{"formula": "tetragonal NbTiN2", "sg": "P4/mmm", "xc": "SCAN", "electronic density of states near the Fermi level (within about 0.2 eV) [states/eV per atom]": 0.419, "mean magnitude of the group velocity on the Fermi surface [10⁵ m/s]": 8.609}
{"formula": "A15 Ta3Si", "xc": "PBEsol", "electronic density of states near the Fermi level (within about 0.2 eV) [states/eV per atom]": 1.044}
{"formula": "Cu2TlSe2", "sg": "I4/mmm", "xc": "LAK", "electronic density of states near the Fermi level (within about 0.2 eV) [states/eV per atom]": 0.464}
{"formula": "tetragonal PbAgAs", "sg": "P42/mmc", "case": "at 1.5 GPa", "xc": "r2SCAN+SOC", "electronic density of states near the Fermi level (within about 0.2 eV) [states/eV per atom]": 0.243}